| formula | space group | system | functional | result |
|---|---|---|---|---|
| Ta | No. 229 | (110) surface, 7.0 Å thick film | GGA-PBEsol | mean distance to the nearest neighbour 2.786 Å; distance between the film's outermost nuclei 4.501 Å; shortest distance between two atoms 2.786 Å |
| Ir₂TiWO₈ | No. 71 | (010) surface, 9.7 Å thick film | GGA-PBEsol | mean distance to the nearest neighbour 1.923 Å; distance between the film's outermost nuclei 9.028 Å; shortest distance between two atoms 1.800 Å |
| PbCdPt | No. 129 | (100) surface, 7.1 Å thick film | GGA-PBE | mean distance to the nearest neighbour 2.789 Å; distance between the film's outermost nuclei 5.339 Å; shortest distance between two atoms 2.711 Å |
| AlNaSSe | No. 160 | (11-20) surface, 16.2 Å thick film | LDA | mean distance to the nearest neighbour 2.473 Å; distance between the film's outermost nuclei 15.06 Å; shortest distance between two atoms 2.248 Å |
| ordered GeS₀.₅Se₀.₅ | No. 11 | ultrathin sheet, 2-layer slab | rev-vdW-DF2 | mean distance to the nearest neighbour 2.481 Å; height between the outermost atoms 7.814 Å; mean spacing of the layers 5.257 Å |
| B₃N₂P | No. 156 | (11-20) surface, 5.5 Å thick film | GGA-PBEsol | mean distance to the nearest neighbour 1.512 Å; distance between the film's outermost nuclei 5.686 Å; shortest distance between two atoms 1.407 Å |
| ZrTi₂CN₂ | No. 107 | (110) surface, 4.4 Å thick film | r²SCAN | mean distance to the nearest neighbour 2.083 Å; distance between the film's outermost nuclei 2.308 Å; shortest distance between two atoms 2.035 Å |
| Al₃Rh | No. 123 | (110) surface, 4.0 Å thick film | GGA-PBEsol | mean distance to the nearest neighbour 2.578 Å; distance between the film's outermost nuclei 2.040 Å; shortest distance between two atoms 2.517 Å |
| AgLi₃ | No. 194 | (0001) surface, 11.6 Å thick film | GGA-PBEsol | mean distance to the nearest neighbour 2.731 Å; distance between the film's outermost nuclei 9.199 Å; shortest distance between two atoms 2.683 Å |
| HgZnSeTe | R3m | (11-20) surface, 6.6 Å film | GGA-PBE | mean distance to the nearest neighbour 2.571 Å; distance between the film's outermost nuclei 5.108 Å; shortest distance between two atoms 2.456 Å |
| AlBN2 | P3m1 | (11-20) surface, 7.1 Å film | GGA-PBE | mean distance to the nearest neighbour 1.632 Å; distance between the film's outermost nuclei 6.394 Å; shortest distance between two atoms 1.415 Å |
| ZrSSe | R3m | sheet, 2 layers | PBE+D3(BJ) | mean distance to the nearest neighbour 2.614 Å; height between the outermost atoms 9.442 Å; mean spacing of the layers 6.181 Å |